With DFT-r2SCAN, we obtain for Mg4ZnGa in R-3m, no. 166 an absolute value of the nuclear quadrupole coupling constant of gallium of 7.40 MHz and a position of the highest-frequency peak in the gallium NQR spectrum of 3.70 MHz.
With DFT-r2SCAN, we obtain for AcRhH6 in R-3m an absolute value of the nuclear quadrupole coupling constant of hydrogen of 0.072 MHz and a position of the highest-frequency peak in the hydrogen NQR spectrum of 0.060 MHz.